## HfCuIr<sub>2</sub>Co<sub>2</sub>Al<sub>2</sub> in P-4m2
PBEsol+DMFT results
largest lasting moment of a d shell in the paramagnet: 0.267 μB
largest instantaneous moment of a d shell: 1.425 μB
mass enhancement of the quasiparticles: 1.464